HSE06+D3 gives orthorhombic Zn3Se2Br2 (space group #26) a calculated minimum vertical gap between the valence and conduction bands of 3.04 eV, a calculated density of 4.88 g cm⁻³ and a signed distance to the hull of all other phases (positive above) of 10 meV atom⁻¹.